* MgAl2O4 spinel (Fd-3m), interstitial Li: r2SCAN with HSE06 band edges + a hydrogenic model with r2SCAN's band mass (remark: a lower state may be missing; the host's gap may be too narrow) transition level above valence band (+1/0) 7.10 eV, transition level below conduction band (+1/0) 0.08 eV
* ordered Mg$_{0.5}$Zn$_{0.5}$O (Pmc2$_{1}$), Si at the O position, ordered alloy, lattice site 2a, coordination shell Mg ×2, Zn ×2 at avg. 1.98 Å: HSE06 (remark: an unsure finite-size correction; a charge may not be stable; the host's gap may be too narrow) transition level above valence band (+6/+5) 1.08 eV, transition level below conduction band (+6/+5) 2.79 eV
* Si replacing one Ge atom in isolated 1L puckered GeSe: HSE06 (remark: an unsure charge correction; such values missed their lab check) transition level above valence band (+2/+1) -0.23 eV, transition level below conduction band (+2/+1) 2.14 eV, transition level relative to the vacuum level (+2/+1) -5.35 eV
* 4H-carborundum, Mg–N defect pair (Mg$_{\mathrm{Si}}$–N$_{\mathrm{C}}$), ground-state configuration in each charge state: r2SCAN (remark: not checked against measurements) transition level above valence band (+1/0) 0.05 eV, pressure coefficient of the transition level's height above the valence band (+1/0) 0 meV/GPa, pressure coefficient of the transition level's depth below the conduction band (+1/0) 3 meV/GPa
* β-trisilicon tetranitride, C–Ge defect pair (C$_{\mathrm{Si}}$–Ge$_{\mathrm{Si}}$), ground-state configuration in each charge state: HSE06 (remark: not checked against measurements) transition level above valence band (-1/-2) 4.18 eV, pressure coefficient of the transition level's height above the valence band (-1/-2) 15 meV/GPa, pressure coefficient of the transition level's depth below the conduction band (-1/-2) -1 meV/GPa
* yttrium aluminum nitride YAl$_{3}$N$_{4}$ (Cm), Pt at the Y position, ordered phase of the alloy: G₀W₀@r2SCAN + r2SCAN relaxation energies (remark: spin-orbit coupling matters here, and is left out; less sure for a partly filled d or f shell; the host's gap may be too narrow; not converged with the cell's size; not checked against measurements) transition level above valence band (+2/+1) 0.67 eV, transition level above valence band (+1/0) 1.46 eV, transition level above valence band (0/-1) 2.15 eV, transition level above valence band (-1/-2) 3.04 eV
* interstitially incorporated Mo in amorphous As$_{2}$Se$_{3}$, averaged over the lowest-energy site in each cell: r2SCAN+rVV10 on r2SCAN geometries (remark: not checked against measurements; a learned potential made the glass; the guest binds to a flaw of the glass in some cells; inside a band) transition level above valence band (+5/+4) -0.53 eV, transition level above valence band (+4/+2) -0.34 eV
* interstitial O in amorphous In-Ga-Zn oxide (In:Ga:Zn = 10:1:1), at a site where it rests at charge 0 as a peroxide ion, with O bonded to In at 2.17 Å, In at 2.21 Å, and O bonded to In at 2.16 Å, In at 2.24 Å: HSE06 (remark: a learned potential made the glass; not checked against measurements, and a related check on crystals missed; one site in one model; includes a lasting rearrangement of the glass) transition level above valence band (0/-2) 1.79 eV
* monoclinic hafnium(IV) oxide, Mg–vacancy defect pair (Mg$_{\mathrm{Hf}}$–V$_{\mathrm{O}}$), O site with 4 Hf ligands, mean bond length 2.20 Å, net spin moment 1 μB when the charge is -1 and 0 μB when it is -2, metastable geometry at charge -1: r2SCAN (remark: this method missed its lab check) transition level above valence band (-1/-2) 3.57 eV, transition level below conduction band (-1/-2) 1.02 eV
* diamond cubic elemental silicon, Pt–H defect pair (Pt$_{\mathrm{Si}}$–H$_{\mathrm{i}}$), ground-state configuration in each charge state: DD-r2SCAN transition level above valence band (+1/0) 0.31 eV, pressure coefficient of the transition level's height above the valence band (+1/0) 1 meV/GPa, pressure coefficient of the transition level's depth below the conduction band (+1/0) -18 meV/GPa
* rock salt lead monosulfide, Cr at the Pb position: HSE06 (remark: spin-orbit coupling matters here, and is left out; less sure for a partly filled d or f shell; this method missed its lab check) transition level above valence band (+1/0) 0.28 eV, transition level below conduction band (+1/0) 0.53 eV
* cristobalite-like germanium(IV) selenide (I$\bar{4}$2d), Mo in an interstitial position: r2SCAN+rVV10 with HSE06 band edges (remark: a lower state may be missing; less sure for a partly filled d or f shell; an unsure finite-size correction) transition level above valence band (+3/+2) 0.41 eV, transition level below conduction band (+3/+2) 1.97 eV
* rock salt magnesium monoxide, N at the O position, total magnetic moment 1 μB for q = +2 and 2 μB for q = +1: DD-r2SCAN (remark: one charge is never the lowest (negative U)) transition level above valence band (+2/+1) 1.02 eV, transition level below conduction band (+2/+1) 7.60 eV
* c-boron nitride, Fe at the B position, total magnetic moment 5 μB for q = 0 and 4 μB for q = -1: HISS (remark: this method missed its lab check) transition level above valence band (0/-1) 3.45 eV, transition level below conduction band (0/-1) 3.20 eV
* alpha-Al2O3 (R-3c), In on Al's site, net spin 0 μB at charge 0 and 1 μB at charge -1: HISS (remark: one charge is never the lowest (negative U); this method missed its lab check) transition level above valence band (0/-1) 8.36 eV, transition level below conduction band (0/-1) 1.09 eV
* ordered In$_{0.25}$Al$_{0.75}$P (P$\bar{4}$3m), Ru at the Al position, ordered phase of the alloy: G₀W₀@r2SCAN + r2SCAN relaxation energies (remark: less sure for a partly filled d or f shell; the host's gap may be too narrow; not converged with the cell's size; not checked against measurements) transition level above valence band (+1/0) 1.15 eV
* antiferrodistortive strontium titanium trioxide, Hg at the Ti position, net magnetization 0 μB (q = 0), 1 μB (q = -1), metastable geometry for q = 0: HSE06 (remark: one charge is never the lowest (negative U); depends on the cell's size; may include a distortion of the host itself) transition level above valence band (0/-1) 1.00 eV, transition level below conduction band (0/-1) 2.35 eV
* alpha-germanium, Al–S defect pair (Al$_{\mathrm{Ge}}$–S$_{\mathrm{Ge}}$), ground-state configuration in each charge state: r2SCAN (remark: one charge would lose its carrier to a band) transition level above valence band (0/-1) 0.51 eV, pressure coefficient of the transition level's height above the valence band (0/-1) -8 meV/GPa, pressure coefficient of the transition level's depth below the conduction band (0/-1) 55 meV/GPa
* B-Nb2O5 (C2/c), interstitial Ag: DD-RSH-CAM (remark: a lower state may be missing; less sure for a partly filled d or f shell; a charge may not be stable; this method missed its lab check) transition level above valence band (+3/+2) 1.47 eV, transition level below conduction band (+3/+2) 3.35 eV, transition level above valence band (+2/+1) 1.68 eV, transition level below conduction band (+2/+1) 3.14 eV
* 1T-HfS2 (P-3m1), interstitial Mn: r2SCAN+rVV10 with HSE06 band edges (remark: a lower state may be missing; less sure for a partly filled d or f shell) transition level above valence band (+2/+1) 1.69 eV, transition level below conduction band (+2/+1) 0.17 eV
* ordered AlSb$_{0.5}$As$_{0.5}$ (P$\bar{4}$m2), Ba at the Al position, ordered phase of the alloy: DD-RSH-CAM (remark: spin-orbit coupling matters here, and is left out; this method missed its lab check) transition level above valence band (+1/0) 0.20 eV, transition level below conduction band (+1/0) 1.22 eV, transition level above valence band (0/-1) 0.62 eV, transition level below conduction band (0/-1) 0.80 eV
* zinc-blende GaP (F-43m), vacancy of P, net spin 1 μB at charge +2 and 0 μB at charge +1: HSE06 (remark: one charge is never the lowest (negative U)) transition level above valence band (+2/+1) 0.08 eV, transition level below conduction band (+2/+1) 2.17 eV
* α-gallium sesquioxide, Ag in an interstitial position: DD-RSH-CAM (remark: a lower state may be missing; less sure for a partly filled d or f shell; the host's gap may be too wide; this method missed its lab check) transition level above valence band (+3/+2) 2.20 eV, transition level below conduction band (+3/+2) 3.69 eV, transition level above valence band (+2/+1) 2.61 eV, transition level below conduction band (+2/+1) 3.28 eV
* rhombohedral aluminium trifluoride, Mn in an interstitial position: HSE06 (remark: a lower state may be missing; less sure for a partly filled d or f shell; the host's gap may be too narrow; this method missed its lab check) transition level above valence band (+2/+1) 7.79 eV, transition level below conduction band (+2/+1) 2.76 eV
* hexagonal lanthanum sesquioxide, Sr–vacancy defect pair (Sr$_{\mathrm{La}}$–V$_{\mathrm{O}}$), ground-state configuration in each charge state: DD-r2SCAN (remark: not checked against measurements) transition level above valence band (0/-1) 4.89 eV, pressure coefficient of the transition level's height above the valence band (0/-1) 25 meV/GPa, pressure coefficient of the transition level's depth below the conduction band (0/-1) -22 meV/GPa
* zinc-blende InP (F-43m), Rh on In's site, net spin 1 μB at charge +1 and 2 μB at charge 0: r2SCAN (remark: the spin is unsure; this method missed its lab check) transition level above valence band (+1/0) 0.42 eV, transition level below conduction band (+1/0) 0.61 eV
* zircon-type ZrSiO$_{4}$, Rh at the Si position: DD-RSH-CAM (remark: less sure for a partly filled d or f shell; an unsure finite-size correction; a charge may not be stable; the carriers may be the host's own) transition level above valence band (-4/-5) 7.29 eV, transition level below conduction band (-4/-5) 0.70 eV
* 2H-MoSe2 (P63/mmc), Ir on Mo's site: HSE06 (remark: spin-orbit coupling matters here, and is left out; less sure for a partly filled d or f shell; a lower state may be missing) transition level above valence band (+1/0) 0.54 eV, transition level below conduction band (+1/0) 0.87 eV, transition level above valence band (0/-1) 1.15 eV, transition level below conduction band (0/-1) 0.27 eV
* zircon-type hafnium(IV) silicate, Ni at the Hf position: r2SCAN with HSE06 band edges (remark: less sure for a partly filled d or f shell; the host's gap may be too narrow; this method missed its lab check) transition level above valence band (-1/-2) 2.00 eV, transition level below conduction band (-1/-2) 5.25 eV
* zinc-blende GaAs (F-43m), As on Ga's site next to Te on As's site, in its lowest form at each charge: r2SCAN (remark: one charge would lose its carrier to a band) transition level above valence band (+1/0) 1.02 eV, pressure coefficient of the transition level's height above the valence band (+1/0) 15 meV/GPa, pressure coefficient of the transition level's depth below the conduction band (+1/0) 96 meV/GPa
* bixbyite diindium trioxide, Zn–vacancy defect pair (Zn$_{\mathrm{In}}$–V$_{\mathrm{In}}$), first In site 6-coordinate by O, mean 2.18 Å, second In site 6-coordinate by O, mean 2.19 Å, spin-only moments 0 μB (charge -2) and 1 μB (charge -3), charge -2 in a higher-lying local minimum: HISS (remark: one charge is never the lowest (negative U); the pair isn't bound at some charges; this method missed its lab check) transition level above valence band (-2/-3) 2.88 eV, transition level below conduction band (-2/-3) 0.66 eV
* HfZrO4 (Pc), Si on Hf's site next to W on Hf's site, an ordered alloy, in its lowest form at each charge: DD-r2SCAN (remark: not checked against measurements) transition level above valence band (+1/0) 4.17 eV, pressure coefficient of the transition level's height above the valence band (+1/0) 16 meV/GPa, pressure coefficient of the transition level's depth below the conduction band (+1/0) -2 meV/GPa